First-principles data

B3LYP-D4/C-PCM with no outer waters predicts that aqueous [Bi(CH3N5)(OH)(H2O)5]²⁺ (distorted pentagonal bipyramidal, singlet, ligand bound by 1 ring N, protonated at ring N; ligand, in any protonation state: 5-aminotetrazolate) has a Bi–N(ring) bond length of 2.477 Å, a Bi–OOH distance of 2.149 Å, a shortest Bi–Ow bond distance of 2.504 Å and a longest Bi–OH2 bond length of 2.811 Å.

B3LYP-D4/C-PCM with no outer waters gives aqueous [Bi(C6H5N3)(H2O)8]³⁺ (tricapped trigonal prismatic, singlet, ligand bound by 1 ring N, protonated at ring N; ligand, in any protonation state: benzotriazole) a Bi–N(ring) bond length of 2.556 Å, a shortest Bi–Ow bond distance of 2.523 Å and a longest Bi–OH2 bond length of 2.650 Å.